Relaxed structures from a DFT study of the aqueous cleavage of the Si-O bond of Si(OSiH3)2(OH)-OSiH3 (a cluster model of SiO2) by H2F3⁻; 3 further explicit waters

They can include metastable forms and fragments. Learned potentials proposed many of the starting structures.

An intermediate (3 F, 18 H, 7 O and 4 Si atoms, charge -1, singlet), relaxed in B3LYP-D4 in a continuum of water:
32
pbc="F F F"
O -0.524 -1.095 -1.139
Si 0.69 -0.372 -0.223
O 0.623 1.265 0.092
Si 0.398 2.164 1.448
O 2.037 -1.234 0.241
Si 3.539 -1.501 -0.369
O -0.121 -0.766 1.301
Si 0.396 -1.721 2.533
F 1.467 0.014 -1.751
F -3.076 1.775 -0.599
F -3.035 -2.176 -0.091
O -1.942 0.806 -2.453
O 0.364 2.032 -3.197
O -2.758 -0.196 1.245
H -1.216 -1.559 -0.637
H 1.283 1.712 2.551
H -1.008 2.135 1.916
H 0.749 3.563 1.1
H 4.272 -0.229 -0.584
H 4.273 -2.311 0.634
H 3.487 -2.257 -1.645
H 1.623 -1.201 3.186
H 0.638 -3.121 2.102
H -0.693 -1.733 3.545
H -2.564 1.374 -1.436
H -2.985 -1.328 0.488
H -1.205 1.386 -2.782
H -1.46 0.033 -2.054
H 0.866 1.368 -2.674
H 0.54 2.879 -2.76
H -1.775 -0.282 1.365
H -2.884 0.575 0.644

The reactants' complex (3 F, 18 H, 7 O and 4 Si atoms, charge -1, singlet), relaxed in B3LYP-D4 in a continuum of water:
32
pbc="F F F"
O 0.273 1.524 0.955
Si 0.965 0.112 0.579
O 2.492 0.134 1.122
Si 3.658 0.859 2.033
O 0.132 -1.121 1.22
Si 0.084 -2.748 1.491
O 1.028 -0.141 -1.039
Si 2.072 0.13 -2.302
F -0.224 2.7 -2.582
F -3.396 -0.56 1.628
F -2.911 -2.175 0.086
O -2.385 1.692 0.824
O -1.512 -1.166 -1.955
O -2.187 1.453 -1.894
H -0.719 1.616 0.927
H 4.665 -0.167 2.383
H 4.295 1.942 1.246
H 3.061 1.425 3.266
H 1.355 -3.164 2.135
H -0.072 -3.477 0.212
H -1.046 -3.035 2.399
H 3.134 -0.904 -2.279
H 1.292 0.021 -3.552
H 2.689 1.47 -2.178
H -3.146 -1.391 0.844
H -1.991 0.479 -1.967
H -2.832 2.435 1.258
H -2.807 0.86 1.176
H -1.994 -1.572 -1.196
H -0.608 -1.003 -1.628
H -1.038 2.169 -2.286
H -2.326 1.603 -0.926
